NaCl-type praseodymium monoxide(1 1 1) surface, outermost layer a half layer of Pr, subsurface O by DFT-r2SCAN => surface energy σ 1.4 J/m2
Te<sub>2</sub>SO<sub>7</sub>(0 1 0) surface [Pmn2<sub>1</sub>, #31], outermost layer O, subsurface S (out of SO<sub>2</sub>), 2 O (out of SO<sub>2</sub>), O and 2 Te by r2SCAN+rVV10 => cleavage energy E<sub>cl</sub> 62.1 meV Å⁻², empty surface state depth below E<sub>C</sub> 0.15 eV, mean in-plane tensile surface stress 0.1 N/m
NbTeSeI<sub>2</sub> [C2/m, #12] by r2SCAN+rVV10 => shortest Te–Se distance 2.47 Å, shortest Nb–Se distance 2.62 Å, shortest Nb–I distance 2.99 Å
BaC2 [C2/c], (31-1) surface, ending in BaC2 over BaC2 by DFT-r2SCAN => surface energy σ 0.6 J/m2
Ca<sub>5</sub>SrS<sub>6</sub> [C2/m, #12], Li replacing Ca, 4g position, fractional coordinates 0, 0.33, 0, growth environment where the defect forms most readily by r2SCAN with HSE06 band edges => defect formation energy ΔH<sub>D</sub>,q (q = +1, E<sub>F</sub> = E<sub>V</sub>) 1.29 eV, defect formation energy ΔH<sub>D</sub>,q (q = 0, E<sub>F</sub> = E<sub>V</sub>) 1.43 eV, defect formation energy ΔH<sub>D</sub>,q (q = -1, E<sub>F</sub> = E<sub>V</sub>) 1.89 eV
Bi<sub>2</sub>DyO<sub>4</sub>I [P4/mmm, #123], Fe replacing Dy by r2SCAN with HSE06 band edges (remark: 4f levels left out) => (0/-1) level relative to the valence band maximum 1.60 eV, (0/-1) level's depth below the conduction band minimum 0.57 eV
Y3VO6 [R-3] by r2SCAN+U => distance to the convex hull 22 meV atom⁻¹, density 5.05 g cm⁻³
Sb<sub>2</sub>S<sub>6</sub>O<sub>21</sub> [P-1, #2] by r2SCAN+rVV10 with HSE06 band edges (remark: only lower bounds) => p-type limit of E<sub>F</sub> − E<sub>V</sub> 1.22 eV